Calculations on Rb13Ba2Au5Br10 [I4, No. 79] (large pair separation) with HSE06 yield a calculated widest gap near the Fermi level of 3.081 eV and a calculated gap between filled and empty levels of 0.000 eV. With HSE06, we obtain for a neutral Ca vacancy in CaMgTi2O6 [R3] (40-atom cell) a calculated widest gap near the Fermi level of 2.955 eV, a calculated gap between filled and empty levels of 1.809 eV, a net spin moment of the cell of 2 μB and a largest spin moment on one atom of 0.575 μB. With HISS, we obtain for a neutral tellurium monovacancy (next to 1 Bi and 2 Sb) in Bi3SbS2Te4 [P1, No. 1] (supercell of 30 atoms) a calculated widest gap near the Fermi level of 0.892 eV and a calculated gap between filled and empty levels of 0.892 eV. With TASK, we obtain for FrCoF3 [P63/mmc] (remark: doubtful) a calculated widest gap near the Fermi level of 1.570 eV. Calculations on a neutral oxygen monovacancy (next to 1 Cd, 3 Na and 2 Sn) in Na2CdSnO4 [P2/m, No. 10] (supercell of 32 atoms) with BLYP+D3(BJ) yield a calculated widest gap near the Fermi level of 1.183 eV and a calculated gap between filled and empty levels of 1.183 eV. Calculations on Zr substituting for Bi in CsRb2BiF6 [R3] (1 in 4) with EV93 yield a calculated widest gap near the Fermi level of 4.917 eV and a calculated gap between filled and empty levels of 0.000 eV. Calculations on Rb2MgMnF6 [P4/mmm] with HSE06 (remark: not the ground state) yield a calculated widest gap near the Fermi level of 5.107 eV, a calculated gap between filled and empty levels of 5.107 eV and a largest spin moment on one atom of 4.434 μB. Calculations on a substitutional bismuth impurity at the selenium site in Ni3Se4O10Cl2 [C2/m, No. 12] (site fraction 1/8) with HSE06 (remark: not the ground state) yield a calculated widest gap near the Fermi level of 1.438 eV, a calculated gap between filled and empty levels of 1.008 eV, a net spin moment of the cell of 11 μB and a largest spin moment on one atom of 1.744 μB. Calculations on a neutral gallium monovacancy in TlGaF6 [R-3, No. 148] (supercell of 32 atoms) with HSE06 yield a calculated widest gap near the Fermi level of 3.352 eV, a calculated gap between filled and empty levels of 3.352 eV, a net spin moment of the cell of 3 μB and a largest spin moment on one atom of 0.507 μB. Calculations on a substitutional copper impurity at the zinc site (site 1 of 2) in Cd3ZnS4 [P3m1, No. 156] (site fraction 1/6) with HSE06 yield a calculated widest gap near the Fermi level of 1.192 eV, a calculated gap between filled and empty levels of 0.987 eV, a net spin moment of the cell of 1 μB and a largest spin moment on one atom of 0.548 μB. Calculations on Na2AgTlF6 [R3, No. 146] with vdW-DF3-opt2 yield a calculated widest gap near the Fermi level of 1.969 eV and a calculated gap between filled and empty levels of 0.727 eV. Calculations on RaAs2O6 [P-31m, No. 162] with HISS yield a calculated widest gap near the Fermi level of 6.152 eV and a calculated gap between filled and empty levels of 6.152 eV. Calculations on a substitutional silicon impurity at the germanium site (9-fold site) in Ta4Pt5Ge5 [P1, No. 1] (site fraction 1/10) with HSE06 yield a calculated widest gap near the Fermi level of 1.656 eV and a calculated gap between filled and empty levels of 1.656 eV. Calculations on Ga2Se2Te [I41md] with HISS yield a calculated widest gap near the Fermi level of 2.923 eV and a calculated gap between filled and empty levels of 2.923 eV. Calculations on a substitutional barium impurity at the yttrium site in YRhH6 [R-3m, No. 166] (site fraction 1/4) with PBEsol yield a calculated widest gap near the Fermi level of 0.957 eV and a calculated gap between filled and empty levels of 0.000 eV. With DSH, we obtain for a substitutional lead impurity at the silicon site in 2H-carborundum [P6_3mc, No. 186] (doped with 2.78% lead) a calculated widest gap near the Fermi level of 3.441 eV and a calculated gap between filled and empty levels of 3.441 eV. Measurements on undoped SiC (2H, P63mc) find a band gap of 3.2 eV.